monoclinic SbAsS3 [No. 14] by r2SCAN+rVV10 → G 14 GPa, Young's modulus (Y) 35 GPa
hexagonal Ba7Ga3 [No. 186] by r2SCAN+rVV10 → G 5 GPa, Young's modulus (Y) 14 GPa
cubic Zr3TiO [No. 221] by r2SCAN+rVV10 → G 77 GPa, Young's modulus (Y) 195 GPa
tetragonal MnCoRhSb [No. 129] by r2SCAN meta-GGA → G 80 GPa, Young's modulus (Y) 209 GPa
orthorhombic Hf3As2 [No. 62] by r2SCAN meta-GGA → G 73 GPa, Young's modulus (Y) 187 GPa
ThSnN [P4/nmm] by r2SCAN meta-GGA → G 32 GPa, Young's modulus (Y) 84 GPa
Li6InN3 [C2/m] by r2SCAN meta-GGA → G 57 GPa, Young's modulus (Y) 138 GPa
trigonal Ti2Fe2CoGa [No. 164] by r2SCAN meta-GGA → G 135 GPa, Young's modulus (Y) 333 GPa